{"compound": "Be4AlPSe4", "space_group": "Cmc21", "method": "MPB, on r2SCAN with the gap of HSE06", "smallest centre-to-centre separation of a waveguide pair at λ = 450 nm [nm]": 499}
{"compound": "lithium ruthenium aluminum hydride LiRuAlH₆", "space_group": "R3", "method": "MPB, on r2SCAN with the gap of HSE06", "smallest centre-to-centre separation of a waveguide pair at λ = 450 nm [nm]": 661}
{"compound": "MgTi2Ta2O10", "space_group": "P42/mnm", "system": "gap: G0W0, wavelength: 450, height: 90", "method": "MPB, on r2SCAN with the gap of G0W0 from r2SCAN", "smallest centre-to-centre separation of a waveguide pair at λ = 450 nm [nm]": 599}